First-principles data

formula & case & functional & remark & log10 of the equilibrium fractional coverage by the intact molecule at 250 °C, ignoring reactions \\
\hline
a-Al2O3 (7.2 OH/nm²) & Mo(CO)6 adsorbed on a full inhibitor layer of acetylacetone (enol) (bound by Hacac + OH* → C5H7O2* + H2O; 3.6 per nm²), 1.11 nm² supercell, gas pressure 10 Pa & transition-state theory on optB88-vdW//r²SCAN+rVV10 & not checked against measurements; one patch of a glass that a learned potential made; the slab has a lower form; with estimated vibrations & -6.9 \\
bare Mo(110) & tricarbonyl(cycloheptatriene)molybdenum adsorbed on a full inhibitor layer of pyridine (bound by pyridine → C5H4N* + ½ H2; 4.6 per nm²), 1.54 nm² cell, gas at 10 Pa & transition-state theory on r²SCAN+rVV10 & not checked against measurements; with estimated vibrations & -8.8 \\
amorphous Si2N2O substrate exposing 1.7 NH2, 3.4 OH and 3.4 NH sites per square nanometer & tetrakis(dimethylamido)hafnium adsorbed, 1.18 nm² supercell, gas pressure 10 Pa & transition-state theory on HSE06-D3(BJ)//r²SCAN+rVV10 & not checked against measurements; crowded by its periodic images; one patch of a glass that a learned potential made; the adsorbed molecule has a nearly broken bond; the slab has a lower form & -7.2 \\
bare Ru(0001) & tetrakis(tert-butoxo)hafnium adsorbed on a full inhibitor layer of bis(dimethylamino)dimethylsilane (bound by SiMe2(NMe2)2 → SiC6H17N2* + ½ H2; 1.9 per nm²), less one molecule per cell,, 1.57 nm² cell, gas at 10 Pa & transition-state theory on optB88-vdW//r²SCAN+rVV10 & not checked against measurements; with estimated vibrations & -1.5 \\